First-principles data

With GGA-PBEsol, we obtain for the band of the C-H stretch of CH2 bonded to two C (the highest in wavenumber of 3 such; 2 modes per cell) at the reacting site after the step Ru(EtCp)2 → C14H17Ru* + H* (Ru(EtCp)2 dissociates at a C-H bond of an ethyl's CH3) on (2×2)-O/Ir(111), 0.25 ML in fcc hollow sites (1.0 nm² cell) (remark: not checked against measurements; the product may have lower forms) an IR intensity per cell with the field normal to the surface of 0.1 km/mol.

Calculations on the band of the Ga-O stretch of OH bonded to Ga (mixed with the bend of OH bonded to two Zn; the lower in wavenumber of 2 such; 2 modes per cell) at the reacting site before the step O-H* + AlMe3 → O-AlMe2* + CH4 on a-InGaZnO4 with 6.9 surface OH sites per nm² (1.2 nm² cell) with rev-vdW-DF2 (remark: not checked against measurements; one small patch, and a learned potential made the glass) yield an IR intensity per cell with the field normal to the surface of 12 km/mol.

Calculations on the band of the Si-O stretch of OH bonded to Hf and Si (one mode per cell) at the reacting site after the step O-Hf(NEtMe)(OH)2* + H2O → O-Hf(OH)3* + HNEtMe (earlier: Hf(NEtMe)4 binds at O-H and loses NEtMe as HNEtMe, then H2O replaces the grafted group's NEtMe with OH, releasing HNEtMe (twice)) on Q³ α-cristobalite SiO2(101) surface (4.9 SiOH nm⁻²) (1.6 nm² cell) with GGA-PBEsol (remark: not checked against measurements; the product may have lower forms) yield an IR intensity per cell with the field normal to the surface of 34 km/mol.

With GGA-PBEsol, we obtain for the band of the C-H stretch of CH bonded to two C and Ru (4 modes per cell) at the reacting site after the step C5H5* → C5H4* + H* (earlier: Cp is adsorbed alone) on clean Ru(0001) (1.0 nm² cell) (remark: not checked against measurements; the product may have lower forms) an IR intensity per cell with the field normal to the surface of 0.1 km/mol.

Calculations on the band of the antisymmetric N-C stretch of CH3 bonded to N (mixed with the rock of CH3 bonded to N; one mode per cell) at the reacting site after the step SiMe3(NMe2) → SiMe3* + NMe2* on clean Cu(100) (1.0 nm² cell) with r2SCAN+rVV10 (remark: not checked against measurements; the product may have lower forms) yield an IR intensity per cell with the field normal to the surface of 0.0 km/mol.

With GGA-PBEsol, we obtain for the band of the Mo-Cl stretch of Cl bonded to Mo (one mode per cell) at the reacting site after the step MoO2Cl2 → MoO2Cl* + Cl* on bare InP(110) (1.5 nm² cell) (remark: not checked against measurements; the product may have lower forms; rough, from few k-points) an IR intensity per cell summed over both in-plane directions of 4.7 km/mol.

Calculations on the band of the Si-N stretch of NH2 bonded to Si (mixed with the motion of the slab's own bonds; rock of NH2 bonded to Si; 7 modes per cell) at the reacting site after the step N-MoF5* + NH3 → N-MoF4(NH2)* + HF (earlier: MoF6 binds at N-H and loses F as HF; one surface proton had also moved) on β-Si3N4(0001) with 6.0 NH2 and 6.0 NH per nm² (1.5 nm² cell) with GGA-PBEsol (remark: not checked against measurements; the product may have lower forms) yield an IR intensity per cell with the field normal to the surface of 60 km/mol.

Calculations on the band of the up-and-down vibration of H bonded to three Rh (one mode per cell) at the reacting site before the step NMe2* + H* → HNMe2 (earlier: HNMe2 dissociates at a bond to H) on clean Rh(111) (1.0 nm² cell) with rev-vdW-DF2 (remark: not checked against measurements) yield an IR intensity per cell with the field normal to the surface of 0.0 km/mol.

With rev-vdW-DF2, we obtain for the band of the bend of GeH bonded to Ge and two Si (mixed with the bend of GeH bonded to two Ge and Si; 4 modes per cell) on Si0.5Ge0.5(100)-(2×1) at 1 ML H coverage (one H on each dimer atom) (1.2 nm² cell) (remark: not checked against measurements; one random arrangement of the alloy) an IR intensity per cell with the field normal to the surface of 0.8 km/mol.

Calculations on the band of the Si-H stretch of SiH bonded to three Si (the higher in wavenumber of 2 such; one mode per cell) at the reacting site after the step H2O(g) → OH* + H* (at two bonded surface atoms (bare Si and bare Si)) on (110)-oriented silicon with hydrogen surface termination outside the reaction site (1.3 nm² cell) with rev-vdW-DF2 (remark: not checked against measurements; the product may have lower forms) yield an IR intensity per cell with the field normal to the surface of 9.5 km/mol.

With GGA-PBEsol, we obtain for the band of the skeletal bend at C bonded to three C and Ru (the 3rd highest in wavenumber of 3 such; 2 modes per cell) at the reacting site after the step Ru(dmbd)(CO)3 → Ru(dmbd)(CO)2* + CO* (dmbd = 2,3-dimethylbutadiene) on clean Mo(110) (1.1 nm² cell) (remark: not checked against measurements; the product may have lower forms) an IR intensity per cell with the field normal to the surface of 1.7 km/mol.

Calculations on the band of the O-H stretch of hydrogen-bonded OH bonded to three Al (the 3rd highest in wavenumber of 3 such; one mode per cell) at the reacting site after the step O-H* + SiMe3(NMe2) → O-SiMe3* + HNMe2 on hydroxyl-covered α-Al2O3(1-102) with terminal OH at 4.1/nm² and bridge-bonded OH at 4.1/nm² (1.2 nm² cell) with rev-vdW-DF2 (remark: not checked against measurements; the product may have lower forms) yield an IR intensity per cell with the field normal to the surface of 130 km/mol.

With GGA-PBEsol, we obtain for the band of the Si-O stretch of O bonded to three La and Si (mixed with the rock of CH3 bonded to Si; skeletal bend at La bonded to six O; the lower in wavenumber of 2 such; one mode per cell) at the reacting site after the step SiMe3(NMe2) → SiMe3* + NMe2* on bare hexagonal La2O3(0001) (1.2 nm² cell) (remark: not checked against measurements; the product may have lower forms; rough, from few k-points) an IR intensity per cell summed over both in-plane directions of 3.6 km/mol.

Calculations on the band of the Hf-N stretch of NH bonded to two Hf and Mo (mixed with the antisymmetric Hf-O stretch of OH bonded to two Hf; bend of OH bonded to two Hf and Mo; one mode per cell) at the reacting site after the step N-H* + MoO2Cl2 → N-MoO2Cl* + HCl on monoclinic HfO2(001) after amination, bearing bridging NH2 at 3.8 nm⁻² and bridging OH at 3.8 nm⁻² (1.1 nm² cell) with rev-vdW-DF2 (remark: not checked against measurements; the product may have lower forms; less sure, as it couples to atoms that were held) yield an IR intensity per cell with the field normal to the surface of 5.7 km/mol.

With r2SCAN+rVV10, we obtain for the band of the Si-S stretch of SH bonded to Si and Zn (one mode per cell) at the reacting site after the step S-H* + SiMe3(NMe2) → S-SiMe3* + HNMe2 on sphalerite-type ZnS(110) with a 2:1 mix of molecular and dissociated (SH + H) H2S, totaling one molecule per surface Zn (1.2 nm² cell) (remark: not checked against measurements; the product may have lower forms) an IR intensity per cell with the field normal to the surface of 14 km/mol.

Calculations on the band of the bend of NH bonded to C and two Co (mixed with the bend of CH bonded to two C; C-C stretch of CH bonded to two C; the 2nd highest in wavenumber of 3 such; one mode per cell) at the reacting site after the step aniline → NHPh* + H* (aniline dissociates at a bond to H) on clean Co(0001) (0.8 nm² cell) with r2SCAN+rVV10 (remark: not checked against measurements; the product may have lower forms) yield an IR intensity per cell with the field normal to the surface of 7.0 km/mol.

Calculations on the band of the Ge-H stretch of GeH bonded to three Ge (one mode per cell) at the reacting site before the step S-H* + MoO2Cl2 → S-MoO2Cl* + HCl on Ge(100)-(2×1), with one SH and one H on each dimer, and every SH on the same side of the row (1.3 nm² cell) with GGA-PBEsol (remark: not checked against measurements; rough, from few k-points) yield an IR intensity per cell summed over both in-plane directions of 73 km/mol.

Calculations on the band of the antisymmetric Al-N stretch of NH bonded to three Al (9 modes per cell) on AlN(10-10) passivated with one OH group on every outermost Al and one H atom on every outermost N (0.9 nm² cell) with rev-vdW-DF2 (remark: not checked against measurements) yield an IR intensity per cell with the field normal to the surface of 3.9 km/mol.